First-principles data

| Compound | Case | Theory | Remark | ¹⁷O NMR quadrupolar coupling parameter C_Q [MHz] |
|---|---|---|---|---|
| amorphous InGaZnO4 of low density (5.24 g/cm³) | O atom (bonded to 2 In, 1 Ga and 1 Zn; to 1 In, 1 Ga and 2 Zn without the defect; 2.43 Å from the defect) at an O vacancy (charge +2; the missing O was bonded to 2 In and 1 Zn; nearest metals In at 2.0 Å, In at 2.1 Å, Zn at 2.3 Å, Ga at 3.1 Å and Zn at 3.2 Å) | HSE06 on r2SCAN geometries | such values missed their lab check; a learned potential made the glass; includes a lasting rearrangement of the glass | -3.59 |